DFT results

| formula | space group | theory | result |
|---|---|---|---|
| rock-salt MgS | Fm-3m | Boltzmann equation in r²SCAN+rVV10 | wave-like tunneling fraction of the lattice thermal conductivity at 300 K from the Boltzmann transport equation with r2SCAN 0.97 %; κ_L,max/κ_L,min at 300 K (r2SCAN, BTE) 1.00; minimum principal component of κ_ph(300 K) from the BTE at the r²SCAN level 19.13 W/m·K; r2SCAN BTE mode-averaged phonon linewidth normalized by frequency at 300 K 1.20 %; orientation-averaged phonon thermal conductivity at 300 K from r²SCAN Boltzmann transport calculations 19.13 W/m·K |
| Cu2MgSnTe4 | I-42m | Boltzmann equation in r²SCAN | wave-like tunneling fraction of the lattice thermal conductivity at 300 K from the Boltzmann transport equation with r2SCAN 1.20 %; κ_L,max/κ_L,min at 300 K (r2SCAN, BTE) 1.20; minimum principal component of κ_ph(300 K) from the BTE at the r²SCAN level 5.32 W/m·K; r2SCAN BTE mode-averaged phonon linewidth normalized by frequency at 300 K 1.59 %; r²SCAN-calculated mean κ_ph at 300 K 6.02 W/m·K |
| Mg2HgCdSe4 | I-42m | Boltzmann equation in r²SCAN+rVV10 | wave-like tunneling fraction of the lattice thermal conductivity at 300 K from the Boltzmann transport equation with r2SCAN 5.80 %; κ_L,max/κ_L,min at 300 K (r2SCAN, BTE) 1.72; minimum principal component of κ_ph(300 K) from the BTE at the r²SCAN level 1.28 W/m·K; r2SCAN BTE mode-averaged phonon linewidth normalized by frequency at 300 K 2.54 %; orientation-averaged phonon thermal conductivity at 300 K from r²SCAN Boltzmann transport calculations 1.90 W/m·K |
| BaCaCoN2 | C2/m | Boltzmann equation in r²SCAN | wave-like tunneling fraction of the lattice thermal conductivity at 300 K from the Boltzmann transport equation with r2SCAN 2.77 %; r2SCAN BTE mode-averaged phonon linewidth normalized by frequency at 300 K 2.30 % |